V_O near the a-SiO₂/a-InGaZnO₄ interface, model 2 (depth in a-InGaZnO₄ = 6.6 Å, relative to interface 1) was studied in r2SCAN meta-GGA (remark: one site in one model; shallow levels aren't counted; a nearby site is lower; a lower state of another sort isn't counted; a lower structure may be missing), where its stable charge with the Fermi level at the VBM of amorphous InGaZnO4 equals 2 e and its stable charge with the Fermi level at the CBM of amorphous InGaZnO4 equals 0.00 e.